BaTiN2 in P4/nmm, Nb substituting for Ti, 1 in 8; r²SCAN; theoretical largest E_g near the Fermi energy 0.895 eV; theoretical energy gap between occupied and unoccupied states 0.000 eV
Hg₂ZnS₃ (100) surface in Cmc2₁, 6.0 Å slab; rMS-RPBEl; ionization energy 5.7 eV
Ca5ZnO6 in C2/m, Bi substituting for Ca (site 3 of 3), 1 in 20; r²SCAN; lattice parameter along the a axis 5.813 Å; b lattice parameter 10.14 Å; lattice parameter c 5.809 Å; average distance from the dopant site to its 6 nearest neighbors 2.417 Å; change in average atomic volume 3.137 %
BiInSe₃ (100) surface in Pnma, 14.7 Å slab; PBEsol+D3(BJ) (remark: doubtful: it includes the strain energy of another functional's geometry); surface energy 0.9 J m-2
U2SbN2 in P-3m1, (11-20) surface, 5.7 Å film; GGA-PBEsol; mean nearest-neighbor separation 2.344 Å; slab thickness between the outermost nuclei 4.176 Å; minimum nearest-neighbour distance 2.129 Å
Hf₃PtSe₈ in C2/m, neutral H at an interstitial site, 36-atom host supercell, chemical potentials taken from the elemental phases; SOGGA (remark: doubtful: it includes the strain energy of another functional's geometry); energy of formation 0.6 eV
orthorhombic Pt₃Si; WC (remark: doubtful: it includes the strain energy of another functional's geometry); E_form -0.5 eV atom⁻¹; vs experiment: Pt3Si (phase not stated): formation enthalpy -211 kJ/mol, or -0.546 eV/atom (298 K)
TiSe₂ (titanium diselenide) in C2/m, In substitutional on Ti, 1 of 12 replaced; HSE06+D3(BJ) (remark: doubtful: it includes the strain energy of another functional's geometry); substitution energy E_sub 3.2 eV